Hf2Ta2S5Se3 in P3m1, neutral vacant Se site (Va_Se) (site 1 of 3), 36-atom supercell, elemental reference states
functional: HSE06+D3(BJ)
remark: doubtful: it includes the strain energy of another functional's geometry
E_f: 4.19 eV

Sr2NiCuP2 in P-6m2, neutral P self-interstitial (P_i), 24-atom supercell, elemental reference states
functional: r2SCAN meta-GGA
E_f: 0.70 eV

In2Al2N3Sb in Pm, neutral vacant In site (Va_In) (site 2 of 4), 32-atom supercell, elemental reference states
functional: r2SCAN meta-GGA
remark: doubtful: a reported test of magnetic order or of stability may not show what is said of it
E_f: 1.11 eV

YTi6Sn4 in R-3m
functional: PET-OMat-S (machine-learned potential)
G_Hill: 38.40 GPa
modulus of elasticity (Hill average): 101.6 GPa
C11: 148.4 GPa
C12: 73.66 GPa
C13: 51.36 GPa
C33: 213.8 GPa

BiGaO3(010) slab in Pmc2_1, 5.9 Å thin film
functional: HISS
computed bandgap: 2.95 eV

ZrTi3C2S2(11-20) slab in P3m1, 6.5 Å thin film
functional: DFT (PBEsol)
density of electronic states g(E) within roughly 0.2 eV on either side of the Fermi level: 0.575 states/eV per atom

MgYAlGe2 in P3m1
functional: HSE12
density of electronic states g(E) within roughly 0.4 eV on either side of the Fermi level: 0.095 states/eV per atom

ZnVO3 in Cmcm, Cl substituting for O (4-fold site), 1 in 18
functional: HSE06 hybrid DFT
remark: doubtful: it includes the strain energy of another functional's geometry
substitution energy E_sub: 4.02 eV